First-principles data

## clean NiSi(010) (Pnma setting, b the shortest axis), F atom (bonded to Mo, and to Si of the surface; one of 2 alike) of intact adsorbed MoF6, surface concentration Γ = 0.89 nm⁻²
r2SCAN ΔSCF on r2SCAN+rVV10 geometries results
remark: its lab check passed, but had no case like this; the thin slab distorts; the surface is metastable, as it has a lower form; partly dissociated, with a bond stretched by over 18%; at best metastable, as a reacted form is lower
F 1s binding energy (referenced to the Fermi level, calibrated to one measured line): 685.99 eV

## amorphous Al2O3 with 7.2 OH per nm², F atom (bonded to Al of the surface) of reacted MoF6 (split into F5MoO (with O from the slab, with no bond to the surface) and F (on Al)), coverage 0.90 per nm²
PBEsol ΔSCF on r2SCAN+rVV10 geometries results
remark: its lab check passed, but had no case like this; one small patch, and a learned potential made the glass; the surface is metastable, as it has a lower form; includes a rearrangement of the slab; other products may be lower
F 1s XPS peak position on a binding-energy scale zeroed at the adsorbate-free surface's vacuum level and calibrated with one measured line: 689.62 eV

## bare, distorted (100) surface of cubic TaN, F atom (in C4F2; bonded to C; one of 2 alike) of reacted hexafluorobutadiene (split into C4F2 (on N and Ta) and 4 × F (on Ta)), surface concentration Γ = 0.65 nm⁻²
RPBE ΔSCF on r2SCAN+rVV10 geometries results
remark: its lab check passed, but had no case like this; the thin slab distorts; the surface is metastable, as it has a lower form; the slab is probably too thin, so it may be 0.4 eV off; other products may be lower
F 1s binding energy (referenced to the Fermi level, calibrated to one measured line): 686.44 eV

## amorphous Si3N4 slab terminated by NH2 (4.3 nm⁻²) and NH (4.3 nm⁻²), F atom (bonded to Si of the surface) of reacted hexafluorobutadiene (split into C4F5 (on N) and F (on Si)), surface concentration Γ = 0.86 nm⁻²
r2SCAN ΔSCF on r2SCAN+rVV10 geometries results
remark: its lab check passed, but had no case like this; one small patch, and a learned potential made the glass; the surface is metastable, as it has a lower form; other products may be lower
F 1s XPS peak position on a binding-energy scale zeroed at the adsorbate-free surface's vacuum level and calibrated with one measured line: 689.70 eV

## hydroxylated monoclinic HfO2(-111), with 2.3 terminal OH and 2.3 bridging OH per nm², F atom (in F5W; bonded to W; F-W 1.84 Å) of the adsorbed product of the step O-H* + WF6 → O-WF5* + HF, coverage 0.76 per nm²
PBEsol ΔSCF on r2SCAN+rVV10 geometries results
remark: its lab check passed, but had no case like this; the product may have lower forms
F 1s XPS peak position on a binding-energy scale zeroed at the adsorbate-free surface's vacuum level and calibrated with one measured line: 690.23 eV

## H-terminated Si0.5Ge0.5(100)-(2×1) (one H per dimer atom), F atom (bonded to Si of the surface; F-surface Si 1.65 Å) of reacted ClF3 (split into Cl (on Si) and 3 × F (on Si)), surface concentration Γ = 0.82 nm⁻²
HSE06 ΔSCF on r2SCAN+rVV10 geometries results
remark: one random arrangement of the alloy; other products may be lower
F 1s XPS peak position on a binding-energy scale zeroed at the adsorbate-free surface's vacuum level and calibrated with one measured line: 690.18 eV

## bare RuAl(110), F atom (bonded to 2 Al and Ru of the surface) of reacted WF6 (split into F4W (on Al and Ru) and 2 × F (on Al and Ru)), coverage 1.00 per nm²
PBEsol ΔSCF on r2SCAN+rVV10 geometries results
remark: its lab check passed, but had no case like this; other products may be lower
F 1s binding energy (referenced to the Fermi level, calibrated to one measured line): 684.72 eV

## pristine Ru(0001), F atom (bonded to S; one of 2 alike) of intact adsorbed SF4, surface concentration Γ = 0.99 nm⁻²
r2SCAN ΔSCF on r2SCAN+rVV10 geometries results
remark: its lab check passed, but had no case like this; at best metastable, as a reacted form is lower
F 1s binding energy (referenced to the Fermi level, calibrated to one measured line): 684.46 eV

## pristine Cu(111), F atom (bonded to Al) of intact adsorbed AlF3, surface concentration Γ = 1.14 nm⁻²
PBEsol ΔSCF on r2SCAN+rVV10 geometries results
remark: its lab check passed, but had no case like this
F 1s binding energy (referenced to the Fermi level, calibrated to one measured line): 684.19 eV

## amorphous InGaZnO4 with 6.9 OH per nm², F atom (in F6Mo; bonded to Mo, and to Zn of the surface) of reacted MoF6 (turned into F6MoO (with O from the slab, on In and Zn)), coverage 0.86 per nm²
PBEsol ΔSCF on r2SCAN+rVV10 geometries results
remark: its lab check passed, but had no case like this; one small patch, and a learned potential made the glass; the surface is metastable, as it has a lower form; other products may be lower
F 1s XPS peak position on a binding-energy scale zeroed at the adsorbate-free surface's vacuum level and calibrated with one measured line: 689.78 eV

## pristine C54 TiSi2(001), F atom (in F4Mo; bonded to Mo; one of 2 alike) of reacted MoF6 (split into F4Mo (on Si and Ti) and 2 × F (on Ti)), surface concentration Γ = 0.64 nm⁻²
RPBE ΔSCF on r2SCAN+rVV10 geometries results
remark: its lab check passed, but had no case like this; the thin slab distorts; the surface is metastable, as it has a lower form; other products may be lower
F 1s binding energy (referenced to the Fermi level, calibrated to one measured line): 683.74 eV

## amorphous HfO2 on amorphous InGaZnO4, added F atom (bonded to 1 Ga at 1.88 Å and 1 In at 2.27 Å with an angle of 128°; 2.6 Å into the amorphous InGaZnO4 from the interface) at an O vacancy with added F (charge +1; 2.6 Å into the amorphous InGaZnO4 from the interface) in a stack
r2SCAN ΔSCF on HSE06 geometries results
remark: atoms' shifts narrowly missed their lab check; one small model of the interface; includes a wider rearrangement of the stack
binding energy (BE) of fluorine 1s electrons referred to the top of the valence band of amorphous InGaZnO4, calibrated using one measured line: 683.97 eV

## amorphous SiO2 with 4.1 F per nm², surface F atom (bonded to Si, and to Hf of the adsorbate; 0.5 Å below the adsorbate-free surface's top heavy atom) beside intact adsorbed HfCl4, coverage 0.69 per nm²
HSE06 ΔSCF on r2SCAN+rVV10 geometries results
remark: its lab check passed, but had no case like this; one small patch, and a learned potential made the glass; the surface is metastable, as it has a lower form
F 1s XPS peak position on a binding-energy scale zeroed at the adsorbate-free surface's vacuum level and calibrated with one measured line: 693.74 eV

## clean NiAl(110), F atom (bonded to Al of the surface; one of 2 alike) of reacted ClF3 (split into Cl (on Al and Ni) and 3 × F (on Al)), surface concentration Γ = 1.08 nm⁻²
PBEsol ΔSCF on r2SCAN+rVV10 geometries results
remark: its lab check passed, but had no case like this; other products may be lower
F 1s binding energy (referenced to the Fermi level, calibrated to one measured line): 683.38 eV

## amorphous SiO2 film on amorphous InGaZnO4, added F atom (bonded to 1 Si at 1.58 Å; 2.1 Å into the amorphous SiO2 from the interface) at an O vacancy with added F (charge +1; 2.1 Å into the amorphous SiO2 from the interface) in a stack
HSE06 ΔSCF results
remark: atoms' shifts narrowly missed their lab check; one small model of the interface; includes a wider rearrangement of the stack; atoms move off their sites
binding energy (BE) of fluorine 1s electrons referred to the top of the valence band of amorphous InGaZnO4, calibrated using one measured line: 684.09 eV

## pristine Mo(110), F atom (in C4F4; bonded to C, and to Mo of the surface; one of 2 alike) of reacted hexafluorobutadiene (split into C4F4 (on Mo) and 2 × F (on Mo)), surface concentration Γ = 0.89 nm⁻²
RPBE ΔSCF on r2SCAN+rVV10 geometries results
remark: its lab check passed, but had no case like this; other products may be lower
F 1s binding energy (referenced to the Fermi level, calibrated to one measured line): 685.21 eV

## amorphous HfO2 film on amorphous InGa3Zn2O8, added F atom (bonded to 1 Ga at 1.92 Å, 1 Zn at 1.96 Å and 1 Hf at 2.60 Å; 0.8 Å into the amorphous InGa3Zn2O8 from the interface) at an O vacancy with added F (charge +1; 0.8 Å into the amorphous InGa3Zn2O8 from the interface) in a stack
PBEsol ΔSCF on HSE06 geometries results
remark: atoms' shifts narrowly missed their lab check; one small model of the interface; includes a wider rearrangement of the stack
binding energy (BE) of fluorine 1s electrons referred to the top of the valence band of amorphous InGa3Zn2O8, calibrated using one measured line: 684.28 eV

## clean TiN(100), F atom (in C4F5; bonded to C, and to Ti of the surface) of reacted hexafluorobutadiene (split into C4F5 (on Ti) and F (on Ti)), surface concentration Γ = 0.86 nm⁻²
PBEsol ΔSCF on r2SCAN+rVV10 geometries results
remark: its lab check passed, but had no case like this; other products may be lower
F 1s binding energy (referenced to the Fermi level, calibrated to one measured line): 687.37 eV

## bare β-Ga2O3(010), F atom (in C5HF6O2; bonded to C; F-C 1.33 Å; one of 3 alike) of reacted hexafluoroacetylacetone (enol) (split into C5HF6O2 (on Ga and O) and H (on O)), coverage 0.73 per nm²
PBEsol ΔSCF on r2SCAN+rVV10 geometries results
remark: its lab check passed, but had no case like this; the surface is metastable, as it has a lower form; other products may be lower
F 1s XPS peak position on a binding-energy scale zeroed at the adsorbate-free surface's vacuum level and calibrated with one measured line: 694.15 eV

## Ir(111) with a quarter monolayer of O adsorbed at fcc hollows in a (2×2) pattern, F atom (in C2F3O2; bonded to C; one of 3 alike) of reacted CF3COOH (split into C2F3O2 (on Ir) and H (on O)), surface concentration Γ = 0.98 nm⁻²
PBEsol ΔSCF on r2SCAN+rVV10 geometries results
remark: its lab check passed, but had no case like this; other products may be lower
F 1s binding energy (referenced to the Fermi level, calibrated to one measured line): 687.52 eV

## bare Si(100) p(2×2) surface with tilted dimers, F atom (in C4F6, which has no bond to the surface; bonded to C; F-C 1.30 Å; one of 2 alike) of reacted octafluorocyclobutane (split into C4F6 (with no bond to the surface) and 2 × F (on Si)), surface concentration Γ = 0.85 nm⁻²
PBEsol ΔSCF on r2SCAN+rVV10 geometries results
remark: its lab check passed, but had no case like this; other products may be lower; less sure, as electrons probably drifted into a level that the hole pulls down
F 1s XPS peak position on a binding-energy scale zeroed at the adsorbate-free surface's vacuum level and calibrated with one measured line: 693.88 eV

## (0001) face of SiC (4H polytype) bearing one OH per uppermost Si atom, F atom (bonded to B; accepting an H bond from O; one of 2 alike) of intact adsorbed BF3, surface concentration Γ = 1.02 nm⁻²
r2SCAN ΔSCF on r2SCAN+rVV10 geometries results
remark: its lab check passed, but had no case like this; an idealized termination
F 1s XPS peak position on a binding-energy scale zeroed at the adsorbate-free surface's vacuum level and calibrated with one measured line: 691.16 eV

## bare AlN(10-10), F atom (in F4W; bonded to W; F-W 1.83 Å) of reacted WF6 (split into F4W (on Al and N) and 2 × F (on Al)), coverage 1.08 per nm²
PBEsol ΔSCF on r2SCAN+rVV10 geometries results
remark: its lab check passed, but had no case like this; other products may be lower
F 1s XPS peak position on a binding-energy scale zeroed at the adsorbate-free surface's vacuum level and calibrated with one measured line: 689.55 eV

## bare W(110), F atom (bonded to 3 W of the surface; one of 2 alike) of reacted SF6 (split into FS (on W) and 5 × F (on W)), coverage 0.88 per nm²
PBEsol ΔSCF on r2SCAN+rVV10 geometries results
remark: its lab check passed, but had no case like this; other products may be lower
F 1s binding energy (referenced to the Fermi level, calibrated to one measured line): 684.73 eV

## pristine Co(0001), F atom (bonded to Mo, and to Co of the surface; one of 3 alike) of intact adsorbed MoF6, surface concentration Γ = 1.19 nm⁻²
RPBE ΔSCF on r2SCAN+rVV10 geometries results
remark: its lab check passed, but had no case like this; at best metastable, as a reacted form is lower
F 1s binding energy (referenced to the Fermi level, calibrated to one measured line): 684.01 eV

## amorphous HfO2 and amorphous SiO2 between TiN(001) electrodes with 1.7 more O per nm², added F atom (bonded to 1 Si at 1.63 Å and 1 Ti at 2.23 Å with an angle of 158°; 2.1 Å into the amorphous SiO2 from the electrode's outer plane) at F on O's site (2.1 Å into the amorphous SiO2 from the electrode's outer plane) in a stack
PBEsol ΔSCF on r2SCAN geometries results
remark: atoms' shifts narrowly missed their lab check; one small model of the interface; the oxide's binding energies are probably too high
F 1s binding energy relative to the Fermi level, calibrated to one measured line: 687.34 eV

## (001)Si/SiO2 structure (model no. 3), added F atom (bonded to 1 Si at 1.59 Å; 1.8 Å into the amorphous SiO2 from the interface) at a regular Si-Si bond with added F (charge 0; spin moment 1 μB; 0.5 Å into the Si from the interface) in a stack
HSE06 ΔSCF results
remark: atoms' shifts narrowly missed their lab check; one small model of the interface; the mean of any spin-split line; the passivant doesn't stay bonded at the defect; the named bond stays whole, and another breaks
F 1s core-electron binding energy (CEBE) from the Si VBM, anchored to one measured line: 686.10 eV

## bare, unpassivated (-111) surface of the monoclinic polymorph of ZrO2, F atom (bonded to Zr of the surface) of reacted ClF3 (split into ClF (on O and Zr) and 2 × F (on Zr)), surface concentration Γ = 0.75 nm⁻²
PBEsol ΔSCF on r2SCAN+rVV10 geometries results
remark: its lab check passed, but had no case like this; other products may be lower
F 1s XPS peak position on a binding-energy scale zeroed at the adsorbate-free surface's vacuum level and calibrated with one measured line: 688.75 eV

## pristine Rh(111), F atom (bonded to C; F-C 1.38 Å; one of 2 alike) of intact adsorbed hexafluorobutadiene, surface concentration Γ = 1.01 nm⁻²
PBEsol ΔSCF on r2SCAN+rVV10 geometries results
remark: its lab check passed, but had no case like this
F 1s binding energy (referenced to the Fermi level, calibrated to one measured line): 684.73 eV